First-principles data

rhombohedral ordered Cd₀.₂₅Zn₀.₇₅Se₀.₂₅Te₀.₇₅ (space group #160) | r2SCAN+D4 | V/N 28.3 Å³ per atom
PdAuAgIn (space group P42/mmc) | r²SCAN | V/N 17.4 Å³ per atom